First-principles data

formula & space group & functional & binding energy E$_b$ of the lowest-energy direct exciton [eV] \\
\hline
KNa2CuO2 & I4mm & HSE06+BSE & 1.681 \\